Simulation summary

Task: estimate the r2SCAN result for cubic TiMn (Pm-3m) (NM calculation).
Answer: bulk modulus 193 GPa

Q: What does r²SCAN+rVV10 give for CuAlSnS4 (Imma)?
A: The bulk modulus is 91 GPa.

Task: estimate the r²SCAN+rVV10 result for monoclinic potassium molybdate(VI) (K2MoO4) (C2/m).
Answer: bulk modulus 35 GPa

Q: What does r²SCAN+rVV10 give for hexagonal SrIn2Bi2 (P63/mmc)?
A: The bulk modulus is 37 GPa.

Task: estimate the r2SCAN result for tetragonal SrPd2Ga2 (P4/nmm).
Answer: bulk modulus 87 GPa

Q: What does r2SCAN give for monoclinic ScCrVSe4 (Cm)?
A: The bulk modulus is 63 GPa.

Q: What does r2SCAN give for trigonal Mn2CrO6 (P-31m)?
A: The bulk modulus is 239 GPa.

Task: estimate the r2SCAN result for tetragonal Pd2SeS (P42).
Answer: bulk modulus 112 GPa

Task: estimate the r2SCAN result for Sc4Ga2O (I4/mmm).
Answer: bulk modulus 94 GPa

Q: What does r²SCAN+rVV10 give for orthorhombic Sc4Bi3Te (Pmm2)?
A: The bulk modulus is 66 GPa.

Task: estimate the r2SCAN result for orthorhombic Tb5Ru2Te2 (Cmce).
Answer: bulk modulus 68 GPa

Q: What does r2SCAN give for Ag5Au4Zn2 (P2/m)?
A: The bulk modulus is 110 GPa.

Q: What does r2SCAN give for orthorhombic Rb3AuGe4 (Pmmn)?
A: The bulk modulus is 20 GPa.

Task: estimate the r2SCAN result for rhombohedral Sr2P (R-3m).
Answer: bulk modulus 17 GPa

Q: What does r2SCAN give for triclinic Cu6Zn2Ge (P-1)?
A: The bulk modulus is 139 GPa.

Task: estimate the r2SCAN result for CsCl-type CaPd (Pm-3m).
Answer: bulk modulus 61 GPa